Calculated properties

Ag₃Zn₈ in C2/m, monoclinic / DFT-r2SCAN / average atomic basin volume of silver from Bader analysis 17.7 Å³ / average atomic basin volume of zinc from Bader analysis 13.8 Å³
TiCoGa₂ in Cmcm, orthorhombic / DFT-r2SCAN / average atomic basin volume of titanium from Bader analysis 10.9 Å³ / average atomic basin volume of cobalt from Bader analysis 14.5 Å³ / average atomic basin volume of gallium from Bader analysis 15.2 Å³
Ca₂Zn₁₀Al in Pnnm, orthorhombic / DFT-r2SCAN / average atomic basin volume of calcium from Bader analysis 14.9 Å³ / average atomic basin volume of zinc from Bader analysis 18.8 Å³ / average atomic basin volume of aluminum from Bader analysis 12.5 Å³
C9H14O5 in P21 / r²SCAN+rVV10 / average atomic basin volume of carbon from Bader analysis 7.1 Å³ / average atomic basin volume of hydrogen from Bader analysis 6.3 Å³ / average atomic basin volume of oxygen from Bader analysis 15.1 Å³
LaPt₃As in I4mm, tetragonal / DFT-r2SCAN / average atomic basin volume of lanthanum from Bader analysis 19.9 Å³ / average atomic basin volume of platinum from Bader analysis 20.3 Å³ / average atomic basin volume of arsenic from Bader analysis 15.4 Å³
Sc₈AsP₃Se₄ in R3̄m, rhombohedral / DFT-r2SCAN / average atomic basin volume of scandium from Bader analysis 11.0 Å³ / average atomic basin volume of arsenic from Bader analysis 29.0 Å³ / average atomic basin volume of phosphorus from Bader analysis 27.6 Å³ / average atomic basin volume of selenium from Bader analysis 29.4 Å³
MgTi₂VO₆ in R3, rhombohedral / r²SCAN+U / average atomic basin volume of magnesium from Bader analysis 4.6 Å³ / average atomic basin volume of titanium from Bader analysis 7.1 Å³ / average atomic basin volume of vanadium from Bader analysis 9.2 Å³ / average atomic basin volume of oxygen from Bader analysis 12.5 Å³
BaTmFe₄O₇ in P2₁, monoclinic / r²SCAN+U / average atomic basin volume of barium from Bader analysis 24.0 Å³ / average atomic basin volume of thulium from Bader analysis 12.3 Å³ / average atomic basin volume of iron from Bader analysis 10.8 Å³ / average atomic basin volume of oxygen from Bader analysis 14.1 Å³
Y2Zr2O7 in Fd-3m / DFT-r2SCAN / average atomic basin volume of yttrium from Bader analysis 12.7 Å³ / average atomic basin volume of zirconium from Bader analysis 10.0 Å³ / average atomic basin volume of oxygen from Bader analysis 14.1 Å³
Sc₅As₄S in Immm, orthorhombic / DFT-r2SCAN / average atomic basin volume of scandium from Bader analysis 11.0 Å³ / average atomic basin volume of arsenic from Bader analysis 29.6 Å³ / average atomic basin volume of sulfur from Bader analysis 26.5 Å³
Y4Se3 in R-3m / r²SCAN+rVV10 / average atomic basin volume of yttrium from Bader analysis 21.3 Å³ / average atomic basin volume of selenium from Bader analysis 31.1 Å³
La6Zn2Ga in Fmmm / DFT-r2SCAN / average atomic basin volume of lanthanum from Bader analysis 30.8 Å³ / average atomic basin volume of zinc from Bader analysis 28.9 Å³ / average atomic basin volume of gallium from Bader analysis 31.9 Å³
Ca₃MgAg₈ in R3m, rhombohedral / DFT-r2SCAN / average atomic basin volume of calcium from Bader analysis 15.1 Å³ / average atomic basin volume of magnesium from Bader analysis 11.0 Å³ / average atomic basin volume of silver from Bader analysis 24.9 Å³
Gd4Ni13C4 in Cmmm / DFT-r2SCAN / average atomic basin volume of gadolinium from Bader analysis 15.9 Å³ / average atomic basin volume of nickel from Bader analysis 12.9 Å³ / average atomic basin volume of carbon from Bader analysis 9.4 Å³
Ca₆GaSi₂ in Immm, orthorhombic / DFT-r2SCAN / average atomic basin volume of calcium from Bader analysis 18.0 Å³ / average atomic basin volume of gallium from Bader analysis 57.4 Å³ / average atomic basin volume of silicon from Bader analysis 42.0 Å³
NaIrCl₄ in C2/m, monoclinic / r²SCAN+rVV10 / average atomic basin volume of sodium from Bader analysis 9.1 Å³ / average atomic basin volume of iridium from Bader analysis 15.3 Å³ / average atomic basin volume of chlorine from Bader analysis 27.0 Å³